DFT results

Compound, Space group, System, Functional, Highest principal long-wave refractive index, Energy of the single oscillator that stands for its dispersion [eV]
MgS6Y2Zr, P2_1/c, -, "r2SCAN+rVV10 with the gap of HSE06, with independent particles", 2.68, 5.3
BiMg2O6Sb, R3, gap: HSE06, "r2SCAN with the gap of HSE06, with independent particles", 2.06, 8.4
La3O6Sc, R-3, -, "r2SCAN with the gap of HSE06, with independent particles", 1.97, 9.8
Al4As5In, I-4, -, "r2SCAN+rVV10 with the gap of HSE06, with independent particles", 2.94, 4.8